β-Ga2O3 (C2/m) with I on 2.78% of the O sites (1.6×10²¹ cm⁻³) (periodic array of neutral dopants, site beside 3 Ga (1 of them tetrahedral), at the undoped r2SCAN lattice, site symmetry m) was studied in DFT-r2SCAN (remark: not checked against measurements; forms that distort the whole host were lower), where its average distance from I to its nearest neighbors equals 2.593 Å, its smallest interatomic separation between I and its nearest neighbors (NN) equals 2.527 Å, its longest I nearest-neighbor bond length equals 2.726 Å, its shift of I away from its nominal lattice site equals 0.55 Å and its mean bond distance between the atom to be replaced and its first neighbours in the perfect host crystal equals 1.909 Å.